Simulation summary

We ran MACE-MPA-0 (machine-learned potential) on tetragonal ordered Sr₀.₅Ca₀.₅RuO₃ [I4̄2m] (remark: doubtful: the cell and its end members may not have kept one structure) and found that its enthalpy of mixing ΔH_mix from the I4/mcm end members SrRuO₃ and CaRuO₃ is -0.203 meV atom⁻¹.